MnCu4C2S2 (space group P-1); r2SCAN+rVV10 (remark: the magnetic order is undecided); maximum on-site magnetic moment: 4.03 μB; J$_{s}$: 0.17 T; magnitude of the spin polarization at the Fermi level: 54 %; ferromagnetic stabilization energy relative to the lowest competing magnetic order: -52.9 meV per magnetic atom
hexagonal SiTi$_{2}$Zn$_{3}$ (space group P6$_{3}$/mmc); DFT-r2SCAN; maximum on-site magnetic moment: 0.78 μB; J$_{s}$: 0.00 T; magnitude of the spin polarization at the Fermi level: 0.00 %; ferromagnetic stabilization energy relative to the lowest competing magnetic order: -7 meV per magnetic atom
monoclinic CoFeN$_{4}$Sr$_{4}$ (space group P2$_{1}$/m); DFT-r2SCAN; maximum on-site magnetic moment: 2.10 μB; J$_{s}$: 0.00 T; ferromagnetic stabilization energy relative to the lowest competing magnetic order: -193 meV per magnetic atom
tetragonal Ag$_{3}$Co$_{3}$Y (space group I4/mmm); DFT-r2SCAN (remark: the magnetic order is undecided); maximum on-site magnetic moment: 1.93 μB; J$_{s}$: 0.47 T; magnitude of the spin polarization at the Fermi level: 57 %; ferromagnetic stabilization energy relative to the lowest competing magnetic order: 2 meV per magnetic atom